When Y$_2$MgCBr$_4$ in R$\bar{3}$m, no. 166 is calculated with r²SCAN+rVV10, the crystallographic density D$_x$ is 4.51 g/cm^3, the formation energy ΔE$_{cp}$ relative to the most competing phases is 1 meV atom⁻¹ and the atomisation energy per atom is 4.63 eV per atom.
When Li$_2$Zn$_2$SiTe$_5$ in C2, no. 5 is calculated with r2SCAN meta-GGA, the crystallographic density D$_x$ is 4.61 g/cm^3, the formation energy ΔE$_{cp}$ relative to the most competing phases is 21 meV atom⁻¹ and the atomisation energy per atom is 2.82 eV per atom.
When Sn$_3$TaS$_8$ in P$\bar{3}$m1, no. 164 is calculated with GGA-PBEsol, the crystallographic density D$_x$ is 4.79 g/cm^3 and the electronic density of states at the Fermi level N(E$_F$) is 0.34 per eV per atom.
We ran r2SCAN meta-GGA on RbAuCd$_4$As$_2$ in R$\bar{3}$m, no. 166 and found that its crystallographic density D$_x$ is 6.73 g/cm^3, its formation energy ΔE$_{cp}$ relative to the most competing phases is -3 meV atom⁻¹, its atomisation energy per atom is 2.12 eV per atom and its electronic density of states at the Fermi level N(E$_F$) is 0.10 per eV per atom.